Computed values

Calculations on GeH4 adsorbed on bare Ge(100), with buckled dimers (p(2×2)) (1.28 nm² cell) with r²SCAN+rVV10 yield a shortest hydrogen–germanium distance, from the molecule to the surface of 1.95 Å and a maximum Ge-H bond elongation upon adsorption of 5 %.